formula  space group  case  method  result  experimental value
tetragonal NiRh2Ti3  P4/mmm  -  r2SCAN meta-GGA  volume 14.3 Å^3/atom  -
Rh4AuIn5  P4/mmm  -  r2SCAN meta-GGA  optical dielectric constant (real part, 633 nm) -2.8; imaginary relative permittivity (2nk) at 633 nm 15  -
cubic Cu3LaO12Rh4  Im-3  -  r2SCAN+U  La 5d contribution to N(EF) in states per eV per La atom 0.013; La 4f contribution to N(EF) in states per eV per La atom 0.016; Cu 3d contribution to N(EF) in states per eV per Cu atom 0.012; Rh 4d contribution to N(EF) in states per eV per Rh atom 0.38; O 2p contribution to N(EF) in states per eV per O atom 0.12  -
La6Ir2Pt  P-31m  -  r2SCAN meta-GGA  worst-axis resistivity scaling figure of merit ρ0 × λ 28.7 ×10⁻¹⁶ Ω m²  -
tetragonal Au2CaGa2  P4/nmm  -  r2SCAN meta-GGA  imaginary part of the interband dielectric function at 0.5 eV 110; imaginary part of the interband dielectric function at 0.75 eV 64; imaginary part of the interband dielectric function at 1 eV 33; imaginary part of the interband dielectric function at 1.25 eV 25; imaginary part of the interband dielectric function at 1.5 eV 18; imaginary part of the interband dielectric function at 2 eV 18  -
monoclinic Ba2CaCuF14Sb2  C2/c  -  r2SCAN meta-GGA  magnetic moment on the copper atom 0.76 μ_B  -
monoclinic LaO6Sr2W  C2/m  -  r2SCAN+U  E_above_hull 79 meV/atom; crystal density 6.54 g cm⁻³  -
monoclinic GeK2Se4  P21/c  -  r2SCAN+rVV10  out-of-plane hole effective mass (⊥ ab) 2.0 m_0; mh* (∥ b) 4.6 m_0; hole eff. mass (a direction) 8.6 m_0  -
Nb5SiB2  I4/mcm  -  r2SCAN meta-GGA  Nb 4d contribution to N(EF) in states per eV per Nb atom 0.49; Si 3p contribution to N(EF) in states per eV per Si atom 0.055; B 2p contribution to N(EF) in states per eV per B atom 0.10  -
trigonal F6HgMgPb  P-31c  -  r2SCAN meta-GGA  ab-plane hole mass 1.6 m_0; hole effective mass along the c axis 1.5 m_0  -
monoclinic BrCF3  P21/c  -  r2SCAN+rVV10  formation energy per atom -1.44 eV atom⁻¹  -
orthorhombic Co6GaMn5  Cmmm  -  r2SCAN meta-GGA  magnetic moment on the gallium atom -0.10 μ_B  -
hexagonal MgScZn4  P6/mmm  -  r2SCAN meta-GGA  volume 16.8 Å^3/atom  -
tetragonal Ir5Mg2Si2Zn  P4/mbm  -  r2SCAN meta-GGA  stiffness coefficient c11 288 GPa; stiffness coefficient c12 134 GPa; stiffness coefficient c13 186 GPa; stiffness coefficient c33 236 GPa; stiffness coefficient c44 106 GPa; stiffness coefficient c66 104 GPa  -
Gd2BiAuO6  P-1  -  r2SCAN meta-GGA  conduction-band effective mass 0.86 m_0  -
orthorhombic Ir3V  Pmmn  -  r2SCAN meta-GGA  first-neighbor distance r(Ir–Ir) 2.66 Å; minimum vanadium–iridium bond distance d_min 2.66 Å  -
tetragonal Ga5IrU  P4/mmm  -  r2SCAN meta-GGA  CIELAB lightness 76; CIELAB red-green coordinate a* 3; yellowness (b*) 4; chroma C* 5  -
tetragonal AlPd5Ta  P4/mmm  -  r2SCAN meta-GGA  average Bader volume of Ta 13.1 Å³; average Bader volume of Pd 18.0 Å³; average Bader volume of Al 5.7 Å³  -
rhombohedral AlCu4LaSc2  R-3m  -  r2SCAN meta-GGA  hyperbolic spectral bandwidth Δ(ħω) 0.00 eV; mean imaginary dielectric constant ε₂ due to interband transitions at wavelengths of 800 to 2500 nm 45  -
MnTeSe4  C2/m  -  r2SCAN+rVV10  average Bader volume of Mn 10.7 Å³; average Bader volume of Te 21.5 Å³; average Bader volume of Se 28.6 Å³  -
orthorhombic CsMg2O10P3  Pbcn  -  r2SCAN meta-GGA  rate of change of the band gap with pressure 93.4 meV/GPa; calculated volumetric deformation potential of the energy gap -4.84 eV; calculated V(∂Eg^dir/∂V) -4.84 eV; incompressibility K 51.9 GPa  -
triclinic AuBr10Y6  P-1  -  r2SCAN+rVV10  volume 30.5 Å^3/atom  -
monoclinic Na2NiRh2Se6  C2/m  -  r2SCAN meta-GGA  minimum nickel–selenium bond distance d_min 2.42 Å; minimum rhodium–selenium bond distance d_min 2.49 Å; minimum sodium–selenium bond distance d_min 2.97 Å  -
trigonal CoFe2  P-3m1  -  r2SCAN meta-GGA  magnetization 2.45 T; spin polarization P at the Fermi energy -32 %  CoFe2 (phase not stated): saturation magnetisation = 2.43 T (298 K, saturation induction, approximate composition)
Au2Ga13  P-1  -  r2SCAN meta-GGA  volume 18.4 Å^3/atom  -
monoclinic DyHoNa2S4  P2/m  -  r2SCAN shifted to the HSE06 gap  index of refraction at 589 nm for light polarized perpendicular to the ab-plane 2.23; RI at 589 nm (along b) 2.37; refractive index at 589 nm for light polarized along a 2.37  -
monoclinic ClF6Rb2Sb  C2/m  -  r2SCAN meta-GGA  E_above_hull 52 meV/atom; crystal binding energy relative to isolated atoms 3.69 eV atom⁻¹; crystal density 3.22 g cm⁻³; formation enthalpy with spin-orbit coupling -2.620 eV atom⁻¹  -
Ti5Ru3  P4/mmm  -  r2SCAN meta-GGA  imaginary part of the interband dielectric function at 3 eV 24; imaginary part of the interband dielectric function at 5 eV 12  -
monoclinic C3Cr2Y2  C2/m  -  r2SCAN meta-GGA  stiffness coefficient c46 19.3 GPa  -
SrZnGa2Sn  Imm2  119Sn Mössbauer spectrum  r2SCAN meta-GGA  Sn Mössbauer isomer shift with respect to CaSnO3 or SnO2 2.08 mm/s; quadrupole splitting (QS) at the Sn site 1.11 mm/s; principal EFG component Vzz at the Sn site -13.1 ×10²¹ V/m²; asymmetry parameter of the electric field gradient at Sn 0.36  -
monoclinic AsBa4Br2P  P2/m  -  r2SCAN+rVV10  E_above_hull 1 meV/atom; crystal binding energy relative to isolated atoms 4.18 eV atom⁻¹; crystal density 4.52 g cm⁻³  -
tetragonal InPPt4  P4/mmm  -  r2SCAN meta-GGA  formation energy per atom -0.45 eV atom⁻¹  -